Calculated properties

With r²SCAN, we obtain for Ca2 In1 O1 Y1 (space group No. 123) a ρλ product along the least favorable axis of 523 ×10⁻¹⁶ Ω m².
Calculations on Sr5Al9 (space group R-3m) with r²SCAN yield an imaginary part of the interband dielectric function at 0.5 eV of 36, an imaginary part of the interband dielectric function at 0.75 eV of 42, an imaginary part of the interband dielectric function at 1 eV of 39, an imaginary part of the interband dielectric function at 1.25 eV of 30, an imaginary part of the interband dielectric function at 1.5 eV of 21 and an imaginary part of the interband dielectric function at 2 eV of 21.
With r2SCAN+U, we obtain for Sr2ScWO6 (space group P21/c) a mh at 13° to the (001) plane normal of 2.6 mₑ, a mh* (∥ b) of 4.8 mₑ and a hole effective mass at 13° from the a axis of 6.3 mₑ.
Calculations on PbSe3 (space group Pnma) with r2SCAN+rVV10 yield an average QTAIM charge of Pb of 0.98 e and an average QTAIM charge of Se of -0.33 e.
With r²SCAN, we obtain for Ag1 F6 Zn2 (space group No. 12) an electron effective mass me* at 8° to [10−1] of 2.6 mₑ, an effective electron mass in the b direction of 4.8 mₑ and an electron effective mass me* at 13° to [101] of 11 mₑ.
Calculations on H5 K2 Na1 Zn1 (space group No. 140) with r²SCAN yield a Vzz at the K nucleus of -0.93 ×10²¹ V/m², a K quadrupolar asymmetry parameter ηQ of 0.98, a magnitude of CQ(K) of 1.35 MHz, a highest-frequency K NQR line of 0.777 MHz, a Vzz at the Na nucleus of -0.97 ×10²¹ V/m² and a Na quadrupolar asymmetry parameter ηQ of 0.00.
Calculations on Bi2 Ge1 Te4 (space group No. 166) with r2SCAN+rVV10 shifted to the HSE06 gap yield a refractive index at 589 nm (E ⊥ c) of 6.13 and a refractive index at 589 nm for light polarized along c of 7.22.
Calculations on Co4 Y1 (space group No. 139) with r²SCAN yield a m(Y) of -0.22 Bohr magnetons.
Calculations on Ag5 Ga4 Zn1 (space group No. 12) with r²SCAN yield an average QTAIM charge of Ag of -0.12 e, an average QTAIM charge of Zn of 0.15 e and an average QTAIM charge of Ga of 0.11 e.
With r2SCAN+U, we obtain for Co1 F3 (space group No. 127) an effective mass of electrons of 30.00 mₑ.
With r²SCAN, we obtain for Ho1 Ni1 Si2 (space group No. 63) a reflectivity at 450 nm of 46 %, a reflectivity at 550 nm of 50 %, a reflectivity at 633 nm of 48 % and a reflectivity at 650 nm of 47 %.
Calculations on C9H11CdClN6O (space group No. 2) with r2SCAN+rVV10 yield a shear modulus μ of 5.0 GPa, a Young's modulus (Y) of 12.8 GPa, a Poisson coefficient of 0.27, a ρ of 1.95 g/cc, a modulus of hydrostatic compression of 6.0 GPa and a Ranganathan–Ostoja-Starzewski anisotropy index of 13.